Simulation summary

r2SCAN meta-GGA gives ThCoNiGa$_{2}$ (P4/nmm) a largest atomic magnetic moment of 1.07 μ_B, a spontaneous magnetization of 0.00 T, a magnitude of the spin polarisation P at the Fermi energy of 0.00 % and an energy change from FM to the most stable non-FM ordering of -44 meV per magnetic atom.

r2SCAN+U predicts that quadruple perovskite YCu$_{3}$Fe$_{4}$O$_{12}$ (Im$\bar{3}$) has a largest atomic magnetic moment of 3.90 μ_B, a spontaneous magnetization of 0.00 T and an energy change from FM to the most stable non-FM ordering of -199 meV per magnetic atom.

r2SCAN+U predicts that Mg$_{3}$Ni$_{4}$MnO$_{8}$ (I4/mmm) (remark: the magnetic order is undecided) has a largest atomic magnetic moment of 4.22 μ_B, a spontaneous magnetization of 0.39 T and an energy change from FM to the most stable non-FM ordering of -91 meV per magnetic atom.

DFT (PBEsol) gives CsMgMnSbO$_{6}$ (P$\bar{1}$) a largest atomic magnetic moment of 2.38 μ_B, a spontaneous magnetization of 0.00 T and an energy change from FM to the most stable non-FM ordering of -7 meV per magnetic atom.

r2SCAN meta-GGA predicts that La$_{3}$ThTi$_{2}$V$_{2}$O$_{12}$ (P1) has a largest atomic magnetic moment of 1.96 μ_B, a spontaneous magnetization of 0.00 T and an energy change from FM to the most stable non-FM ordering of -4 meV per magnetic atom.

r2SCAN+U predicts that paramontroseite VO2 (Pnma) has a largest atomic magnetic moment of 0.80 μ_B, a spontaneous magnetization of 0.36 T and an energy change from FM to the most stable non-FM ordering of 8 meV per magnetic atom.

r2SCAN meta-GGA predicts that Ag$_{7}$V$_{8}$O$_{24}$ (C2) (remark: the magnetic order is undecided) has a largest atomic magnetic moment of 0.17 μ_B, a spontaneous magnetization of 0.02 T, a magnitude of the spin polarisation P at the Fermi energy of 94 % and an energy change from FM to the most stable non-FM ordering of 1 meV per magnetic atom.

r2SCAN meta-GGA gives Ti$_{3}$Au$_{2}$N$_{2}$ (R$\bar{3}$m) a largest atomic magnetic moment of 0.36 μ_B, a spontaneous magnetization of 0.16 T, a magnitude of the spin polarisation P at the Fermi energy of 16 % and an energy change from FM to the most stable non-FM ordering of 5.9 meV per magnetic atom.

r2SCAN meta-GGA predicts that Co$_{5}$Ni$_{7}$ (Cmmm) has a largest atomic magnetic moment of 2.03 μ_B, a spontaneous magnetization of 1.31 T, a magnitude of the spin polarisation P at the Fermi energy of 67 % and an energy change from FM to the most stable non-FM ordering of 73 meV per magnetic atom.

r2SCAN0 predicts that Cs$_{15}$Ca$_{16}$CrI$_{16}$Br$_{32}$ (Cm) (remark: the magnetic order is undecided) has a largest atomic magnetic moment of 4.22 μ_B and a spontaneous magnetization of 0.02 T.

r2SCAN meta-GGA predicts that ZnV$_{3}$O$_{6}$ (R3) has a largest atomic magnetic moment of 1.35 μ_B, a spontaneous magnetization of 0.59 T, a magnitude of the spin polarisation P at the Fermi energy of 100 % and an energy change from FM to the most stable non-FM ordering of 20 meV per magnetic atom.

r2SCAN meta-GGA gives Mn2Rh2Sb (P-3m1) a largest atomic magnetic moment of 4.11 μ_B, a spontaneous magnetization of 0.00 T, a magnitude of the spin polarisation P at the Fermi energy of 0.00 % and an energy change from FM to the most stable non-FM ordering of -66 meV per magnetic atom.